{"formula": "Ba2IrAuN", "sg": "P4/mmm", "xc": "r²SCAN", "remark": "without LO-TO splitting", "highest optical phonon frequency at Γ [1/cm]": 802}
{"formula": "Zr2CuAl2", "sg": "P4/mbm, no. 127", "case": "cell parameters taken from Zr2AuAl2", "xc": "PBEsol", "density of states N(E) averaged over approximately E_F ± 0.2 eV [states/eV per atom]": 0.477}
{"formula": "ordered Mg0.5Cd0.25Zn0.25O", "sg": "P3m1, no. 156", "xc": "r²SCAN", "cell volume per atom [Å^3/atom]": 12.9}
{"formula": "Ge4Sn", "sg": "C2/m", "xc": "r²SCAN", "cell volume per atom [Å^3/atom]": 25.1}
{"formula": "Ti3BC3", "sg": "P4/mmm, no. 123", "case": "cell parameters taken from Sc3BC3", "xc": "HSE06", "density of states N(E) averaged over approximately E_F ± 0.2 eV [states/eV per atom]": 0.215}
{"formula": "Hf2V2CN3", "sg": "Cmmm, no. 65", "xc": "HSE06", "density of states N(E) averaged over approximately E_F ± 0.2 eV [states/eV per atom]": 0.256}
{"formula": "ordered GaP0.5As0.25Sb0.25", "sg": "I-4, no. 82", "case": "cell parameters taken from Al4P2AsSb", "xc": "LDA", "theoretical VBM–CBM gap [eV]": 0.62}
{"formula": "ordered Sn0.5Ge0.5", "sg": "P3m1, no. 156", "xc": "r²SCAN0", "theoretical VBM–CBM gap [eV]": 0.58}
{"formula": "ordered W0.5Mo0.5Se2", "sg": "R3m, no. 160", "xc": "LDA", "formation energy from the elements [eV/atom]": -0.66}
{"formula": "rutile VO2", "sg": "P42/mnm", "case": "at 10 GPa", "xc": "HSE12s", "remark": "without LO-TO splitting", "highest optical phonon frequency at Γ [1/cm]": 892, "experiment": "VO2 (low-temperature phase, P21/c) at ambient pressure: highest zone-centre phonon = 710 cm⁻¹ (infrared-active, E perpendicular to a_m, infrared spectroscopy)"}
{"formula": "cadmium germanium diphosphide chalcopyrite", "xc": "HSE06", "length of lattice vector a [Å]": 5.762, "lattice constant c [Å]": 10.84, "mass per unit volume [g/cm3]": 4.559, "mean NN distance [Å]": 2.394, "shortest Cd–neighbor distance in the first coordination shell [Å]": 2.567, "distance from Cd to its farthest first-shell neighbor [Å]": 2.567, "experiment": "a = 5.74, c = 10.776 Å (chalcopyrite, 298 K), density = 4.48 g/cm³ (chalcopyrite)"}
{"formula": "LaLu3S4TeSe", "sg": "P1", "xc": "r²SCAN+D4+SOC", "formation energy from the elements [eV/atom]": -2.22}
{"formula": "HfInS2", "sg": "R-3m, no. 166", "xc": "PBEsol", "bulk modulus B [GPa]": 42}
{"formula": "BeTe", "sg": "Cmc21", "xc": "PBEsol", "θ_D from elastic constants [K]": 329.8}
{"formula": "Ca2AuMg", "sg": "P4/mmm", "xc": "OFR2", "cell volume per atom [Å^3/atom]": 25.5}
{"formula": "BiSbOS2", "sg": "P4/nmm", "xc": "r²SCAN+D3(BJ)", "lowest Γ-point phonon frequency excluding acoustic modes (imaginary reported as negative) [1/cm]": -163.1}
{"formula": "Na4Mg2Zn2SbAs3", "sg": "Fmm2", "xc": "HSE06", "formation energy from the elements [eV/atom]": -0.47}
{"formula": "AgNCO", "sg": "Cmcm", "xc": "r²SCAN+D3(BJ)", "distance from N to its farthest first-shell neighbor [Å]": 1.230}
{"formula": "CaMgSe2", "sg": "R-3m, no. 166", "xc": "r²SCAN", "hole effective mass m_h* harmonically averaged over directions [m_e]": 0.437}
{"formula": "SnGe3RuP4", "sg": "P1, no. 1", "xc": "r²SCAN", "CBM effective mass [m_e]": 0.23}
{"formula": "ordered ZrIn0.5Al0.5", "sg": "P4/mmm, no. 123", "case": "(100)-plane biaxial strain: -1%", "xc": "HSE06", "theoretical VBM–CBM gap [eV]": 0.00}
{"formula": "AgPN2", "sg": "I-42d", "case": "at 16 GPa", "xc": "BLYP", "ε_s": 10.9}
{"formula": "LaCaNiCu", "sg": "Amm2", "xc": "PET-OMat-S (machine-learned potential)", "remark": "without LO-TO splitting", "highest optical phonon frequency at Γ [1/cm]": 178}
{"formula": "IrCu", "sg": "R-3m, no. 166", "xc": "HSE06", "theoretical VBM–CBM gap [eV]": 0.00}
{"formula": "K2NaAg3Sb2", "sg": "R-3m", "xc": "r²SCAN+D3(BJ)-ATM", "remark": "doubtful: it includes the strain energy of another functional's geometry", "formation energy from the elements [eV/atom]": -0.34}
{"formula": "W3TaSe4Te4", "sg": "Pmm2", "xc": "rVV10", "formation energy from the elements [eV/atom]": -0.28}
{"formula": "Rh5Zn", "sg": "Cmmm, no. 65", "xc": "r²SCAN", "mass per unit volume [g/cm3]": 11.71, "mean NN distance [Å]": 2.665, "length of lattice vector a [Å]": 3.797, "unit-cell parameter b [Å]": 11.46, "lattice constant c [Å]": 3.778, "mean bond length between the Zn site and its 12 nearest neighbours [Å]": 2.691}
{"formula": "ordered Rb0.5Li0.5F", "sg": "Cmcm, no. 63", "xc": "PBEsol", "formation energy from the elements [eV/atom]": -2.79}
{"formula": "Sn3S5Se", "sg": "P31m", "case": "-1.5% biaxial strain in the (0001) plane", "xc": "HSEsol", "theoretical E_g (direct) [eV]": 2.346}
{"formula": "ZnSb (zinc monoantimonide)", "sg": "P-1, no. 2", "xc": "mBEEF", "density of states N(E) averaged over approximately E_F ± 0.2 eV [states/eV per atom]": 0.100}
{"formula": "MgB2GeN4", "sg": "I-42m", "case": "+1.2% uniaxial strain along [100]", "xc": "HISS", "theoretical E_g (direct) [eV]": 5.194}
{"formula": "Ti2AuC MAX phase", "xc": "r²SCAN", "mass per unit volume [g/cm3]": 9.139, "mean NN distance [Å]": 2.302, "length of lattice vector a [Å]": 3.061, "lattice constant c [Å]": 13.64, "mean bond length between the Ti site and its 3 nearest neighbours [Å]": 2.117}